Simulation summary

hybrid DFT (HSE06) run on tetragonal BGaP2 [P-4m2, No. 115] finished: theoretical band gap = 1.2 eV
r2SCAN+rVV10 run on In2Cu3 [R-3m] finished: theoretical band gap = 0.0 eV